| compound | symmetry | case | theory | cell volume per atom [Å^3/atom] |
|---|---|---|---|---|
| InAt | Fm-3m, #225 | - | LDA | 39.7 |
| YGe3 | Cmcm, #63 | under 2 GPa pressure | r²SCAN+SOC | 20.2 |